Calculated properties

compound & system & theory & remark & log10 of the rate of crossing the barrier in s⁻¹ (from the gas at 1 Torr, per free site, 100 °C) & log10 of the rate of crossing the barrier in s⁻¹ (from the gas at 1 Torr, per free site, 200 °C) & log10 of the rate of crossing the barrier in s⁻¹ (from the gas at 1 Torr, per free site, 300 °C) & log10 of the rate of crossing the barrier in s⁻¹ (from the gas at 1 Torr, per free site, 400 °C) & log10 of the rate constant of crossing the barrier in s⁻¹ (from the adsorbed state, 100 °C) & log10 of the rate constant of crossing the barrier in s⁻¹ (from the adsorbed state, 200 °C) \\
\hline
low-cristobalite SiO$_2$(101) carrying 4.9 single (Q³) SiOH groups per 100 Å² & reaction O-WF5* + MeOH → O-WF4(OMe)* + HF (co-reactant's ligand exchange; following O-H* + WF6 → O-WF5* + HF; the grafted W is bonded to one O of the surface), slab area 1.63 nm² per cell & transition-state theory on HSE06-D3(BJ)//r2SCAN+rVV10 with a ωB97M-V cluster correction & r2SCAN+rVV10 missed its lab check on barriers & -3.5 & -2.9 & -2.5 & -2.2 & -3.0 & -0.3 \\